Simulation summary

compound & space group & functional & result \\
\hline
NaLuW₂O₈ (NaLuW) & I4̄, No. 82 & DFT (r2SCAN) & density ρ 7.79 g cm⁻³; ΔE vs. competing phases 7 meV per atom; atomisation energy per atom 6.37 eV/atom \\
potassium copper fluoride (KCuF₄) & C2/m, No. 12 & AFQMC on cohesion (against r2SCAN) & auxiliary-field quantum Monte Carlo correction to the cohesive energy -0.25 eV/atom \\